{"formula": "Sr₂Ir", "sg": "Fm3̄m", "xc": "r2SCAN", "bulk modulus [GPa]": 41}
{"formula": "YGe₃", "sg": "Cmcm", "xc": "r2SCAN", "bulk modulus [GPa]": 81}
{"formula": "NaLiTlBi", "sg": "P4/nmm", "xc": "r2SCAN", "bulk modulus [GPa]": 27}
{"formula": "Ag₃GaAl₄", "sg": "R3̄m", "xc": "r2SCAN", "bulk modulus [GPa]": 94}